We ran r2SCAN molecular dynamics on the Ge recoil in Ge [Fd-3m] (E_PKA = 51.4 eV, one run, T = 0 K, 144 atoms, CN = 4 (Ge), initial velocity along [-0.04 -0.73 1], 35° off the PKA→bonded neighbor vector, impact parameter b = 0.6 Å to Ge 4.0 Å ahead) and found that its number of surviving Ge vacancies is 1, its residual misplaced atom count (interstitial, shifted or anti-site) is 1, its number of same-species replacements is 5 and its final PKA distance d_final from its starting site is 4.5 Å.